Q: What does HSE06 give for Cd2BeTe3 [P21/c]?
A: The Nv*K* for holes (HSE06) is 1.0, the smallest principal hole effective mass (HSE06) is 0.46 m_0, the mh* in the heaviest direction (HSE06) is 0.85 m_0, the minimum same-k energy spacing between the topmost valence band and the next near the valence band maximum in HSE06 is 0.02 eV, the assured hole complexity factor calculated with the HSE06 hybrid functional is 1.0 and the assured hole density-of-states effective mass (HSE06) is 0.64 m_0.